Simulation summary

According to r2SCAN+U, Lu₂Co₂O₇ (I4₁/a) has a nearest neighbours (Co–O) of 1.87 Å and a nearest neighbours (Lu–O) of 2.10 Å.
At the r2SCAN level, Cu₂GeTeSe₂ (Imm2) shows a nearest neighbours (Ge–Se) of 2.39 Å, a nearest neighbours (Cu–Se) of 2.41 Å and a nearest neighbours (Cu–Te) of 2.58 Å.
At the r2SCAN+rVV10 level, Tl₂LaAcS₄ (P2/m) shows a nearest neighbours (La–S) of 2.90 Å, a nearest neighbours (Ac–S) of 2.97 Å and a nearest neighbours (Tl–S) of 3.25 Å.
According to r2SCAN, Ca₂Zn₃GaAl₄ (P-4m2) has a nearest neighbours (Zn–Al) of 2.49 Å, a nearest neighbours (Ga–Al) of 2.60 Å and a nearest neighbours (Ca–Zn) of 3.18 Å.